ordered Cd0.25Hg0.25Zn0.5Se (Pm, monoclinic) | PBEsol | bulk modulus B: 57 GPa
Mg5 Pd1 (P4/mmm, tetragonal), neutral palladium-site vacancy (VPd), Pd-rich case, periodic cell with 24 atoms | rMS-RPBEl (remark: doubtful: it includes the strain energy of another functional's geometry) | formation energy E_f: 1.72 eV
RhCr3S6 (R-3) | HSE06 | DOS within ~0.4 eV of EF: 0.002 states/eV per atom | maximum local spin moment: 2.901 μ_B
ordered InTe0.5Se0.25S0.25 (R3m, rhombohedral), chlorine at the tellurium position (ClTe) (site 2 of 2), substitution level 1/8 | HSE06+D3(BJ) (remark: doubtful) | calculated widest gap in the density of states around EF: 0.712 eV
Cu1 Sb1 Se1 (Pmn21, orthorhombic) | PBEsol | DOS within ~0.2 eV of EF: 0.334 states/eV per atom | G_VRH: 22.85 GPa | VRH-averaged elastic modulus E: 62.56 GPa | Poisson's ratio (Hill): 0.369 | longitudinal sound speed in the polycrystalline material: 3.946 km s⁻¹ | transverse acoustic velocity vT in polycrystalline form: 1.797 km s⁻¹
Al1 Co1 Hf1 Ru1 (F-43m, cubic), (110)-oriented surface, d_slab = 6.5 Å | HSE06 | DOS within ~0.2 eV of EF: 0.410 states/eV per atom
Al3 Cu1 Si2 Zr3 (P31m, trigonal), neutral antisite silicon on the aluminum sublattice (SiAl), supercell size: 54 atoms | WC | DOS within ~0.4 eV of EF: 0.405 states/eV per atom
Cr2 F8 Mn1 Zn1 (C2/m, monoclinic) | HSE06 (remark: not the ground state) | calculated energy gap: 3.11 eV
Ni1 Ru3 (P-6m2, hexagonal), gold at the nickel position (AuNi), substitution level 1/9 | r2SCAN | substitution energy: 0.49 eV
La1 P2 Sb1 (Cm, monoclinic), (010)-oriented surface, d_slab = 7.9 Å | HSE06 (remark: doubtful: the cells may differ in a second way, such as a distortion that only some of them made, so their differences needn't come from the stated change) | calculated lowest direct band-gap energy E_dir: 0.443 eV
Al3 Ge1 Pt4 Y2 (P-4m2, tetragonal), neutral antisite aluminum on the platinum sublattice (AlPt) (site 2 of 3), supercell size: 30 atoms | PBEsol | DOS within ~0.4 eV of EF: 0.451 states/eV per atom
C3 Cr1 Ta1 Zr1 (Imm2, orthorhombic) | HSE12 | DOS within ~0.4 eV of EF: 0.117 states/eV per atom | spin polarization near EF: 16.96 % | maximum local spin moment: 2.549 μ_B
Ag1 Al3 (Pmmn, orthorhombic) | WC | DOS within ~0.2 eV of EF: 0.298 states/eV per atom
Ti4Ru5Ge (P4/mmm), (110) surface, 8.6 Å film | PBEsol | work function: 4.62 eV
Mg1 Sr5 (P-62m, hexagonal), (10-10)-oriented surface, d_slab = 12.1 Å | r2SCAN | ⟨dNN⟩: 3.856 Å | geometric slab thickness excluding atomic radii: 10.82 Å | minimum interatomic distance: 3.709 Å
ordered AlP0.5As0.5 (R3, rhombohedral), germanium at the aluminum position (GeAl) (site 3 of 4), substitution level 1/16 | HSE06 (remark: doubtful: it includes the strain energy of another functional's geometry) | substitution energy: 1.63 eV
ordered Hf0.5Ti0.5PtSe4 (C2, monoclinic), 2D sheet, 2 layers thick | TASK (remark: doubtful: the cells may differ in a second way, such as a distortion that only some of them made, so their differences needn't come from the stated change) | ionization potential: 5.76 eV
As2 Cd1 Ge1 Rb1 (P-1, triclinic), (010)-oriented surface, d_slab = 15.6 Å | HSE06 | surface energy σ: 0.25 J m⁻²
Co5 Ta1 Ti6 (Immm, orthorhombic) | PBEsol | DOS within ~0.4 eV of EF: 0.960 states/eV per atom | spin polarization near EF: 7.92 % | G_VRH: 56.78 GPa | VRH-averaged elastic modulus E: 153.9 GPa | maximum local spin moment: 0.543 μ_B | Poisson's ratio (Hill): 0.355
sulfur trioxide (SO3) (P21/c, monoclinic), selenium at the sulfur position (SeS), substitution level 1/8 | rVV10 | substitution energy: 2.78 eV
yttrium hexaboride (YB6) (Pm-3m, cubic), barium at the yttrium position (BaY), substitution level 1/4 | r2SCAN | substitution energy: -0.19 eV
Pt2Pd4B (Fddd), neutral Pt vacancy, 28-atom cell | PBEsol | DOS within ~0.4 eV of EF: 0.937 states/eV per atom
Bi1 I1 Mg1 Sr1 (R-3m, rhombohedral) | SevenNet-0+D3(BJ) (machine-learned potential) | G_VRH: 7.63 GPa | VRH-averaged elastic modulus E: 19.87 GPa | stiffness matrix element C11: 35.09 GPa | stiffness matrix element C12: 18.72 GPa | stiffness matrix element C13: 9.09 GPa | stiffness matrix element C33: 18.96 GPa
ordered GeS0.25Te0.75 (Cm, monoclinic), neutral tellurium-site vacancy (VTe) (site 1 of 4), 32-atom supercell, referenced to the pure elements | MACE-MPA-0 (machine-learned potential) | formation energy E_f: 1.75 eV